Relaxed structures from a DFT study of the aqueous equilibrium [Rh(H2O)6]³⁺ + C6H4N3⁻ ⇌ [Rh(C6H5N3)(OH)(H2O)4]²⁺ + H2O; ligand, in any protonation state: benzotriazole

They can include metastable forms and fragments. Learned potentials proposed many of the starting structures.

A dissolved species (6 C, 14 H, 3 N, 5 O and 1 Rh atoms, charge +2, singlet), relaxed in B3LYP-D4 in a continuum of water:
29
pbc="F F F"
Rh 1.522 -0.626 -0.719
C -1.416 1.002 1.793
C -2.704 1.483 2.077
C -3.593 1.488 1.014
C -3.222 1.035 -0.282
C -1.951 0.563 -0.563
C -1.039 0.553 0.509
N 0.276 0.161 0.623
N 0.703 0.335 1.841
N -0.29 0.834 2.549
H -2.978 1.826 3.074
H -4.611 1.85 1.173
H -3.968 1.064 -1.08
H -1.667 0.223 -1.556
O 2.839 -1.425 -2.136
O 2.908 0.708 -0.324
O 0.128 -2.135 -1.29
O 0.822 0.638 -2.18
O 2.213 -1.914 0.722
H 3.76 -1.157 -1.965
H 3.157 -2.126 0.597
H 1.161 0.39 -3.06
H 2.861 0.945 0.616
H -0.323 -2.55 -0.535
H 2.146 -1.532 1.619
H 1.152 1.542 -2.019
H -0.583 -1.815 -1.872
H 2.843 -2.399 -2.166
H -0.147 1.039 3.539

A dissolved species (6 C, 14 H, 3 N, 5 O and 1 Rh atoms, charge +2, singlet), relaxed in B3LYP-D4 in a continuum of water:
29
pbc="F F F"
Rh 0.172 1.98 -0.117
C -0.682 -1.896 0.496
C -1.376 -3.035 0.961
C -0.848 -4.268 0.621
C 0.339 -4.391 -0.161
C 1.03 -3.286 -0.624
C 0.503 -2.02 -0.286
N 0.932 -0.761 -0.576
N 0.051 0.025 0.003
N -0.93 -0.567 0.65
H -2.284 -2.939 1.559
H -1.35 -5.178 0.958
H 0.708 -5.393 -0.396
H 1.939 -3.38 -1.221
O -1.032 2.008 -1.769
O -1.456 2.078 1.121
O 0.36 4.08 -0.238
O 1.79 1.726 -1.35
O 1.414 1.989 1.512
H -0.612 1.613 -2.556
H -1.873 1.528 -1.646
H -2.215 2.558 0.742
H -1.74 1.135 1.236
H 0.029 4.443 -1.079
H -0.127 4.552 0.461
H 2.605 2.141 -1.013
H 1.948 0.748 -1.352
H 1.707 2.888 1.753
H 0.997 1.623 2.315

A dissolved species (6 C, 14 H, 3 N, 5 O and 1 Rh atoms, charge +2, singlet), relaxed in B3LYP-D4 in a continuum of water:
29
pbc="F F F"
Rh -1.112 -0.084 -1.41
C 1.038 -0.775 2.128
C 1.931 -0.422 3.153
C 2.489 0.842 3.057
C 2.178 1.725 1.987
C 1.295 1.378 0.978
C 0.718 0.097 1.065
N -0.175 -0.593 0.276
N -0.404 -1.776 0.769
N 0.31 -1.901 1.868
H 2.164 -1.108 3.968
H 3.192 1.174 3.825
H 2.652 2.708 1.964
H 1.054 2.056 0.162
O -2.872 -0.461 -0.626
O 0.704 0.411 -2.411
O -1.336 1.847 -0.748
O -0.888 -2.011 -2.081
O -2.121 0.46 -3.161
H -1.677 0.169 -3.977
H -2.083 1.879 -0.121
H -2.788 -1.194 0.005
H 1.308 -0.347 -2.493
H -1.658 -2.308 -2.599
H -0.811 -2.642 -1.338
H -1.574 2.456 -1.472
H 1.222 1.11 -1.975
H -3.018 0.082 -3.195
H 0.262 -2.771 2.402

A dissolved species (6 C, 14 H, 3 N, 5 O and 1 Rh atoms, charge +2, singlet), relaxed in B3LYP-D4 in a continuum of water:
29
pbc="F F F"
Rh -0.547 -1.522 0.609
C 0.969 2.354 0.065
C 1.306 3.475 -0.709
C 0.995 3.394 -2.057
C 0.372 2.245 -2.619
C 0.038 1.14 -1.854
C 0.35 1.211 -0.484
N 0.182 0.337 0.569
N 0.643 0.852 1.671
N 1.112 2.05 1.389
H 1.784 4.351 -0.268
H 1.234 4.235 -2.711
H 0.152 2.239 -3.689
H -0.444 0.263 -2.282
O -2.029 -1.142 -0.626
O 0.645 -2.006 -0.994
O -1.302 -3.472 0.718
O 1.047 -2.098 1.901
O -1.733 -0.996 2.198
H 1.34 -1.373 2.483
H -2.287 -0.21 -0.547
H -1.729 -1.668 2.905
H 0.137 -1.974 -1.825
H -0.739 -4.129 0.27
H 1.52 2.616 2.136
H -2.664 -0.907 1.92
H -2.168 -3.524 0.273
H 0.807 -2.829 2.496
H 1.009 -2.908 -0.936

A dissolved species with 12 outer waters (6 C, 38 H, 3 N, 17 O and 1 Rh atoms, charge +2, singlet), relaxed in B3LYP-D4 in a continuum of water:
65
pbc="F F F"
Rh 0.101 -0.42 -0.719
C 1.596 3.494 -1.161
C 1.93 4.635 -1.91
C 1.722 4.547 -3.276
C 1.202 3.369 -3.88
C 0.872 2.244 -3.143
C 1.077 2.321 -1.752
N 0.874 1.437 -0.714
N 1.228 1.992 0.412
N 1.66 3.209 0.17
H 2.33 5.531 -1.435
H 1.963 5.401 -3.911
H 1.06 3.354 -4.963
H 0.477 1.351 -3.616
O -1.413 0.158 -1.908
O 1.252 -0.952 -2.352
O -0.719 -2.342 -0.674
O 1.7 -1.102 0.438
O -1.013 0.036 0.942
H 1.809 -0.617 1.3
H -1.649 1.082 -1.741
H -0.672 -0.504 1.724
H 0.68 -0.942 -3.174
H -0.132 -2.973 -1.156
H 1.968 3.809 0.986
H -1.961 -0.272 0.842
H -1.611 -2.369 -1.104
H 1.632 -2.069 0.676
H 1.507 -1.902 -2.226
O 1.868 0.401 2.687
H 1.079 0.052 3.137
H 1.536 1.123 2.113
O -3.476 -0.982 0.861
H -3.593 -1.303 -0.067
H -4.234 -0.411 1.056
O 1.609 -3.707 0.998
H 0.742 -4.094 1.297
H 2.285 -4.045 1.604
O 2.254 4.632 2.391
H 3.153 4.501 2.73
H 1.661 4.133 3.014
O -2.598 -2.887 2.621
H -3.038 -2.253 2.004
H -3.263 -3.137 3.28
O 1.444 -3.59 -1.723
H 1.584 -4.374 -2.274
H 1.712 -3.826 -0.804
O -0.301 -1.478 2.992
H -1.136 -2.006 3.031
H 0.372 -2.109 2.689
O -1.409 2.639 1.989
H -2.297 2.587 2.373
H -1.252 1.754 1.596
O 0.507 3.18 3.892
H 0.94 2.334 4.083
H -0.195 2.958 3.229
O -0.579 -0.736 -4.268
H -1.023 -1.576 -4.461
H -1.073 -0.346 -3.495
O -0.757 -4.774 1.753
H -1.138 -5.293 1.029
H -1.458 -4.128 2.003
O -3.142 -1.77 -1.673
H -2.626 -0.939 -1.9
H -3.633 -2.041 -2.462
